compound & symmetry & system & method & remark & result \\
\hline
Y2AgCd & P4/mmm & +1.2% biaxial strain in the (001) plane & mBEEF & doubtful & energy relative to the unstrained structure 2.238 meV per atom \\
Hg2Cu4SiGeS4Se4 & P1, no. 1 & -2.4% biaxial strain in the (010) plane, other dimensions held & PET-MAD-S 1.6 (machine-learned potential) & - & energy relative to the unstrained structure 12.48 meV per atom; mean in-plane stress σ_∥ (positive = tensile) -4.167 GPa \\
SnNi6Ca2C & R-3m, no. 166 & -2.4% biaxial strain in the (0001) plane & DFT (r2SCAN) & - & energy relative to the unstrained structure 9.789 meV per atom; mean in-plane stress σ_∥ (positive = tensile) -4.548 GPa \\
VTi2ZrC4 & C2/m, no. 12 & -2.4% biaxial strain in the (001) plane & DFT (LDA) & - & energy relative to the unstrained structure 23.45 meV per atom; mean in-plane stress σ_∥ (positive = tensile) -15.97 GPa \\